Simulation summary

K3 Nd3 Pa1 S8 (R-3m, No. 166) by r2SCAN+rVV10 -> electron density of states mass 0.51 m_e, effective density of conduction states at 300 K 9.1e+18 per cm³, distance to the next conduction band of its spin 0.17 eV, distance to the conduction bottom of the other spin 0.07 eV, hole mass 46 m_e, hole density of states mass 8.7 m_e
La4 Mg1 O12 Ti3 (P-1, No. 2) by r2SCAN+U -> electron density of states mass 3.2 m_e, effective density of conduction states at 300 K 1.4e+20 per cm³, distance to the next conduction band of its spin 0.05 eV, distance to the conduction bottom of the other spin 0.10 eV, hole mass 6.4 m_e, hole density of states mass 4.2 m_e
MgGaF5 (P212121) by DFT (r2SCAN) -> electron density of states mass 0.58 m_e, effective density of conduction states at 300 K 1.1e+19 per cm³, distance to the next conduction band 0.72 eV, hole mass 21 m_e, hole density of states mass 19 m_e, effective density of valence states at 300 K 2.1e+21 per cm³
Ba3 Mg1 Nb1 O9 Ta1 (P3m1, No. 156) by DFT (r2SCAN) -> electron density of states mass 1.0 m_e, effective density of conduction states at 300 K 2.7e+19 per cm³, distance to the next conduction band 0.09 eV, hole mass 2.1 m_e, hole density of states mass 7.0 m_e, effective density of valence states at 300 K 4.6e+20 per cm³
C3 Ca2 (Fdd2, No. 43) by DFT (r2SCAN) -> electron density of states mass 1.5 m_e, effective density of conduction states at 300 K 4.6e+19 per cm³, distance to the next conduction band 0.00 eV, hole mass 2.4 m_e, hole density of states mass 7.4 m_e, effective density of valence states at 300 K 5e+20 per cm³
Ba1 Cu2 F6 (P2_1/m, No. 11) by DFT (r2SCAN) -> electron density of states mass 20 m_e, effective density of conduction states at 300 K 2.2e+21 per cm³, distance to the next conduction band of its spin 0.00 eV, hole density of states mass 23 m_e, effective density of valence states at 300 K 2.8e+21 per cm³, distance to the next valence band of its spin 0.00 eV
Li2CuNiO4 (C2/c) by r2SCAN+U -> electron density of states mass 5.3 m_e, effective density of conduction states at 300 K 3.1e+20 per cm³, distance to the next conduction band of its spin 0.01 eV, hole mass 1.7 m_e, hole density of states mass 1.9 m_e, effective density of valence states at 300 K 6.8e+19 per cm³
Cu2 F8 Na1 Pr1 (I422, No. 97) by DFT (r2SCAN) -> electron density of states mass 30 m_e, effective density of conduction states at 300 K 4.1e+21 per cm³, distance to the next conduction band of its spin 0.00 eV, hole mass 42 m_e, hole density of states mass 18 m_e, effective density of valence states at 300 K 1.9e+21 per cm³
C14H28Al4B2Br14N4 (P-1, No. 2) by r2SCAN+rVV10 -> electron density of states mass 10 m_e, effective density of conduction states at 300 K 8e+20 per cm³, distance to the next conduction band 1.47 eV, hole mass 17 m_e, hole density of states mass 7.3 m_e, effective density of valence states at 300 K 4.9e+20 per cm³
BaMg2Sb2 (I4/mmm) by r2SCAN+rVV10 -> electron density of states mass 0.60 m_e, effective density of conduction states at 300 K 1.2e+19 per cm³, distance to the next conduction band 0.05 eV, hole mass 0.46 m_e, hole density of states mass 1.8 m_e, effective density of valence states at 300 K 6.1e+19 per cm³
H2 O8 S2 Zn1 (P2_1/c, No. 14) by DFT (r2SCAN) -> electron density of states mass 0.56 m_e, effective density of conduction states at 300 K 1e+19 per cm³, distance to the next conduction band 1.94 eV, hole mass 3.2 m_e, hole density of states mass 3.1 m_e, effective density of valence states at 300 K 1.4e+20 per cm³
Ba1 Cs2 F6 Pb1 (Fm-3m, No. 225) by DFT (r2SCAN) -> electron density of states mass 2.8 m_e, effective density of conduction states at 300 K 1.2e+20 per cm³, distance to the next conduction band 0.52 eV, hole mass 1.2 m_e, hole density of states mass 2.7 m_e, effective density of valence states at 300 K 1.1e+20 per cm³
Ag2 Cs1 I3 (Pnma, No. 62) by r2SCAN+rVV10 -> electron density of states mass 0.31 m_e, effective density of conduction states at 300 K 4.4e+18 per cm³, distance to the next conduction band 0.91 eV, hole mass 3.5 m_e, hole density of states mass 5.0 m_e, effective density of valence states at 300 K 2.8e+20 per cm³
C12H9FOS2 (P2_1, No. 4) by r2SCAN+rVV10 -> electron density of states mass 6.3 m_e, effective density of conduction states at 300 K 3.9e+20 per cm³, distance to the next conduction band 0.00 eV, hole mass 11 m_e, hole density of states mass 8.5 m_e, effective density of valence states at 300 K 6.2e+20 per cm³
F14 Sr4 Zn3 (P-62m, No. 189) by DFT (r2SCAN) -> electron density of states mass 0.58 m_e, effective density of conduction states at 300 K 1.1e+19 per cm³, distance to the next conduction band 2.77 eV, hole mass 14 m_e, hole density of states mass 21 m_e, effective density of valence states at 300 K 2.4e+21 per cm³
Li1 O1 Te1 Y1 (P4/nmm, No. 129) by DFT (r2SCAN) -> electron density of states mass 1.9 m_e, effective density of conduction states at 300 K 6.5e+19 per cm³, distance to the next conduction band 0.00 eV, hole mass 0.52 m_e, hole density of states mass 2.6 m_e, effective density of valence states at 300 K 1e+20 per cm³
Al3 C3 Lu1 (P6_3/mmc, No. 194) by DFT (r2SCAN) -> electron density of states mass 0.85 m_e, effective density of conduction states at 300 K 2e+19 per cm³, distance to the next conduction band 0.16 eV, hole mass 0.36 m_e, hole density of states mass 0.52 m_e, effective density of valence states at 300 K 9.4e+18 per cm³
Au1 Bi2 Cs3 Rb2 (R-3m, No. 166) by r2SCAN+rVV10 -> electron density of states mass 0.19 m_e, effective density of conduction states at 300 K 2e+18 per cm³, distance to the next conduction band 0.87 eV, hole mass 1.3 m_e, hole density of states mass 4.5 m_e, effective density of valence states at 300 K 2.4e+20 per cm³
Li2 O4 Si1 Sr1 (P3_121, No. 152) by DFT (r2SCAN) -> electron density of states mass 0.66 m_e, effective density of conduction states at 300 K 1.3e+19 per cm³, distance to the next conduction band 0.45 eV, hole mass 6.4 m_e, hole density of states mass 9.4 m_e, effective density of valence states at 300 K 7.2e+20 per cm³
Ag2 P1 Rb1 S3 Se1 (Cm, No. 8) by DFT (r2SCAN) -> electron density of states mass 0.25 m_e, effective density of conduction states at 300 K 3e+18 per cm³, distance to the next conduction band 1.79 eV, hole mass 0.63 m_e, hole density of states mass 0.61 m_e, effective density of valence states at 300 K 1.2e+19 per cm³
Cl9 K2 Ta3 (C2/m, No. 12) by r2SCAN+rVV10 -> electron density of states mass 3.1 m_e, effective density of conduction states at 300 K 1.3e+20 per cm³, distance to the next conduction band 0.00 eV, hole mass 7.1 m_e, hole density of states mass 5.8 m_e, effective density of valence states at 300 K 3.5e+20 per cm³
wurtzite CdO by DFT (r2SCAN) -> electron density of states mass 0.064 m_e, effective density of conduction states at 300 K 4.1e+17 per cm³, distance to the next conduction band 4.26 eV, hole mass 1.6 m_e, hole density of states mass 2.6 m_e, effective density of valence states at 300 K 1e+20 per cm³
Li2SnN2 (P-3m1) by DFT (r2SCAN) -> electron density of states mass 0.27 m_e, effective density of conduction states at 300 K 3.6e+18 per cm³, distance to the next conduction band 2.33 eV, hole mass 0.85 m_e, hole density of states mass 5.0 m_e, effective density of valence states at 300 K 2.8e+20 per cm³
Te3 Th1 Tl2 (C2/m, No. 12) by r2SCAN+rVV10 -> electron density of states mass 4.4 m_e, effective density of conduction states at 300 K 2.3e+20 per cm³, distance to the next conduction band 0.00 eV, hole mass 0.39 m_e, hole density of states mass 0.38 m_e, effective density of valence states at 300 K 5.8e+18 per cm³
Se (P3221) by r2SCAN+rVV10 -> electron density of states mass 1.2 m_e, effective density of conduction states at 300 K 3.5e+19 per cm³, distance to the next conduction band 0.44 eV, hole mass 1.6 m_e, hole density of states mass 4.7 m_e, effective density of valence states at 300 K 2.6e+20 per cm³; vs experiment: Se (trigonal, P3121): hole mass = 1.4 m_e (density-of-states)
Cl6 La1 Li1 Rb2 (Fm-3m, No. 225) by r2SCAN+rVV10 -> electron density of states mass 21 m_e, effective density of conduction states at 300 K 2.4e+21 per cm³, distance to the next conduction band 0.08 eV, hole mass 2.1 m_e, hole density of states mass 8.6 m_e, effective density of valence states at 300 K 6.3e+20 per cm³
Br2 Cs2 F4 W1 (I4/mmm, No. 139) by r2SCAN+U+rVV10 -> electron density of states mass 16 m_e, effective density of conduction states at 300 K 1.6e+21 per cm³, distance to the next conduction band of its spin 0.96 eV, hole mass 5.8 m_e, hole density of states mass 9.0 m_e, effective density of valence states at 300 K 6.8e+20 per cm³
NaMnFe2(PO4)3 (C2/c) by r2SCAN+U -> electron density of states mass 15 m_e, effective density of conduction states at 300 K 1.5e+21 per cm³, distance to the next conduction band of its spin 0.01 eV, hole density of states mass 21 m_e, effective density of valence states at 300 K 2.4e+21 per cm³, distance to the next valence band of its spin 0.00 eV
Li1 Rh1 Se2 (P-3m1, No. 164) by DFT (r2SCAN) -> electron density of states mass 3.2 m_e, effective density of conduction states at 300 K 1.4e+20 per cm³, distance to the next conduction band 0.00 eV, hole mass 1.1 m_e, hole density of states mass 4.7 m_e, effective density of valence states at 300 K 2.6e+20 per cm³
zinc-blende GaAs (F-43m) by DFT (r2SCAN) -> electron density of states mass 0.054 m_e, effective density of conduction states at 300 K 3.2e+17 per cm³, distance to the next conduction band 2.96 eV, hole mass 0.36 m_e, hole density of states mass 1.2 m_e, effective density of valence states at 300 K 3.4e+19 per cm³; vs experiment: hole mass = 0.48 m_e
Ba1 Rb2 Te4 U1 (P2/m, No. 10) by r2SCAN+rVV10 -> electron density of states mass 4.5 m_e, effective density of conduction states at 300 K 2.4e+20 per cm³, distance to the next conduction band of its spin 0.29 eV, hole mass 1.5 m_e, hole density of states mass 3.0 m_e, effective density of valence states at 300 K 1.3e+20 per cm³
Mo2 Ni1 O8 Pb1 (P-3m1, No. 164) by r2SCAN+U -> electron density of states mass 3.3 m_e, effective density of conduction states at 300 K 1.5e+20 per cm³, distance to the next conduction band of its spin 0.00 eV, distance to the conduction bottom of the other spin 0.05 eV, hole mass 4.9 m_e, hole density of states mass 2.7 m_e